Simulation summary

HISS predicts that an O vacancy decorated with NH near the interface of amorphous SiO2 on amorphous InGaZnO4 (within non-crystalline InGaZnO4, 1.3 Å from interface no. 1) (remark: one site in one model; a lower structure may be missing; the passivant doesn't stay bonded at the defect; the defect moves or rebonds away from this site; an unsure charge correction; not checked against measurements) has a NH binding energy Eb (free-radical reference, EF at the a-InGaZnO4 VBM, positive = bound) of 9.60 eV and a NH binding energy referenced to the isolated radical (Fermi level at the center of the amorphous InGaZnO4 bandgap, positive if favorable) of 2.49 eV.
HISS predicts that an O vacancy with added NH near the interface of Al2SiO5 on GaN(0001) (interface 1, GaN (0001) (Ga face)/amorphous Al2SiO5, d = 0.8 Å into the Al2SiO5) (remark: one site in one model; a lower structure may be missing; not checked against measurements) has a BE relative to a free NH radical (positive = bound), charge state +2 initial and final of 2.83 eV, an Eb(NH) relative to the isolated NH radical, Eb > 0 if bound, EF = EV of GaN of 2.83 eV and an Eb (>0 bound, free NH radical reference) at midgap EF of GaN of 3.90 eV.